Computed values

According to HSE06, a Ga atom (bonded to 3 N at 1.99 to 2.00 Å; 0.0 Å from the defect's centre; 0.7 Å into the GaN from the interface at the Ga face (0001) of GaN) at a Ga dangling bond (backed by three N) (charge 0; spin moment 1 μB; 0.7 Å into the GaN from the interface at the Ga face (0001) of GaN) in a stack of HfO₂/GaN(0001) stack (remark: one small model of the interface) has a ground-state IAO charge of Ga of 0.58 e.